Computed values

Within GGA-PBEsol, AgMg2Ga in R3m is found to have an E_form of -0.1 eV atom⁻¹. Within PET-OMat-S (machine-learned potential), Nb4Si4Ta3Ti in C2/m is found to have an atomic volume of 17 Å^3/atom. Within r²SCAN, IrRbSe2 in R-3m (same cell size and shape as KIrSe2) is found to have a nearest-neighbor distance averaged over all atoms of 2.706 Å and a mean bond length between the Rb site and its 6 nearest neighbours of 3.249 Å. Al3Ge2LiY3 in P-62m was studied in HSE06, where its calculated band gap equals 0.0 eV. Cl6MgSrTl2 in R-3 was studied in DSH, where its calculated minimum direct energy gap equals 6.784 eV. Ge3S5Se in R3 was studied in rVV10 (remark: without LO-TO splitting), where its highest phonon wavenumber at q = 0 (without LO–TO splitting) equals 350 cm^-1. GaO2SeY in P4mm was studied in SevenNet-0 (machine-learned potential), where its E_form equals -2.2 eV atom⁻¹. Within r²SCAN, Pt2CdB in P-3m1 (remark: doubtful: it relaxed to a cell whose proportions differ from the given one's by over 8%) is found to have an atomic volume of 15 Å^3/atom.